| crystal | symmetry | system | experiment | theory | a-axis lattice constant [Å] | lattice parameter c [Å] | density [g/cm^3] | mean nearest-neighbour distance [Å] | shortest Ni nearest-neighbour distance [Å] | longest Ni–neighbour distance in the first coordination sphere [Å] |
|---|---|---|---|---|---|---|---|---|---|---|
| NiAs-type BiNi | P6$_{3}$/mmc | [0001] axis strained uniaxially by +2% | unstrained BiNi (NiAs type, P63/mmc): a = 4.07, c = 5.36 Å (composition may deviate from nominal) | r²SCAN | 4.092 | 5.336 | 11.49 | 2.690 | 2.668 | 2.713 |